Calculated properties

| compound | symmetry | system | functional | remark | result |
|---|---|---|---|---|---|
| bixbyite-phase Y₂O₃(111) after hydroxylation, with 3.1 OH/nm² in bridging positions | - | surface Y atom (bonded to 5 O, and to 2 O of the adsorbate; 1.4 Å below the adsorbate-free surface's top heavy atom) beside reacted acetylacetone (enol) (split into C5H7O2 (on Y) and H (on O)), adsorbate coverage of 0.52 per nm² | r²SCAN on r²SCAN+rVV10 geometries | other products may be lower | Bader charge of Y (ground state) 2.25 e; Bader charge of Y (with the core hole, counting its charge) 2.57 e |
| Y-atom interstitial in amorphous SiCN:H film material with hydrogen concentration of 21 at.% | - | charge state +2, ground-state site in each structural model, averaged over models | r²SCAN | the glass is a bond-switching model; the guest binds to a flaw of the glass in some cells; charge or spin leaves the guest in some cells | Bader charge of Y 2.01 e; net spin moment 1 μB |
| Os | P63/mmc | Y migration by the vacancy mechanism, on Os's site, paired with a vacancy of Os | r²SCAN | - | Bader charge of Y (at the transition state) 1.53 e; magnetic moment of Y (at the transition state) 0 μB; relaxation volume (at the transition state) 7.8 Å³; shortest Y-Os distance (at the transition state) 2.70 Å |
| NbAl₃ | I4/mmm | yttrium diffusion by exchange with a vacancy, on the Al sublattice, in a pair with one Al vacancy | r²SCAN | - | Bader charge of Y (in the lowest state) 1.32 e; magnetic moment of Y (in the lowest state) 0 μB; relaxation volume (in the lowest state) 9.5 Å³; shortest Y-Nb distance (in the lowest state) 2.75 Å; shortest Y-Al distance (in the lowest state) 2.85 Å |